Simulation summary

We ran r2SCAN+rVV10, averaged at 300 K on ReAgO<sub>4</sub> (space group No. 88) and found that its mean hole mass is 3.28 mₑ.
We ran r2SCAN+rVV10, averaged at 300 K on double perovskite TaAlSr<sub>2</sub>O<sub>6</sub> (space group No. 225) and found that its mean hole mass is 1.78 mₑ.
We ran r2SCAN+D4, averaged at 300 K on HgLuSI (space group No. 59) and found that its mean hole mass is 1.21 mₑ.
When GeSb<sub>2</sub>Te<sub>4</sub> (space group No. 160) is calculated with r2SCAN+D4, averaged at 300 K, the mean hole mass is 0.28 mₑ.